Simulation summary

V5GaC2 (Cmcm), no spin
functional: r2SCAN+rVV10
enthalpy of formation: -0.49 eV atom⁻¹

Y2ScN3 (C2/m), temperature: 300
functional: Boltzmann equation in r2SCAN
mean κ_lat at T = 300 K obtained by solving the phonon Boltzmann equation with r2SCAN force constants: 9.04 W/(m·K)
smallest principal value of the lattice thermal conductivity tensor at 300 K calculated with the r²SCAN functional: 8.81 W/(m·K)
maximum-to-minimum directional phonon thermal conductivity ratio at 300 K from the r²SCAN functional: 1.04
r2SCAN average phonon linewidth-to-frequency ratio at 300 K: 2.5 %

aluminum orthoniobate (AlNbO₄) (Cm)
functional: r2SCAN
enthalpy of formation: -2.94 eV atom⁻¹

tantalum heminitride (Ta₂N) (P3̄1m)
functional: r2SCAN
G: 163 GPa
tensile modulus: 415 GPa
measured: Ta2N (P63/mmc): Young's modulus = 400 GPa (film, vacuum annealed at 600 C, on sapphire, nanoindentation)